Task: estimate the r2SCAN result for Y4AsP2Te (Cmmm, no. 65).
Answer: lowest zone-centre optic mode frequency (negative when imaginary) 91.67 cm⁻¹

Task: estimate the r2SCAN result for Hg2MgZn3S6 (Cm, no. 8) (applied [001]–[010] shear of +4.5%).
Answer: lowest zone-centre optic mode frequency (negative when imaginary) 19.38 cm⁻¹

Q: What does r2SCAN give for SrCa2PbTeSe3 (Pm, no. 6)?
A: The lowest zone-centre optic mode frequency (negative when imaginary) is 34.26 cm⁻¹.

Task: estimate the LDA result for MoNiAl2 (Fm-3m) (+1% biaxial strain in the (001) plane).
Answer: lowest zone-centre optic mode frequency (negative when imaginary) 181.5 cm⁻¹

Task: estimate the PET-MAD-S 1.6 (machine-learned potential) result for HgZn2S2Te (P3m1, no. 156).
Answer: lowest zone-centre optic mode frequency (negative when imaginary) 13.97 cm⁻¹

Q: What does PBEsol give for TaIrNi (P63/mmc)?
A: The lowest zone-centre optic mode frequency (negative when imaginary) is 67.26 cm⁻¹, the phonon resistivity ρ_ph perpendicular to c at room temperature is 29.67 μΩ·cm, the phonon-limited resistivity along the c axis at room temperature is 15.69 μΩ·cm, the e-ph coupling constant is 0.186 and the mean free path of electrons at room temperature is 14.38 nm.

Task: estimate the PBEsol result for Na4H4TeS3 (P1, no. 1).
Answer: lowest zone-centre optic mode frequency (negative when imaginary) 47.16 cm⁻¹

Q: What does SevenNet-l3i5 (machine-learned potential) give for PbRu2O6 (P-31m, no. 162)?
A: The lowest zone-centre optic mode frequency (negative when imaginary) is 73.38 cm⁻¹.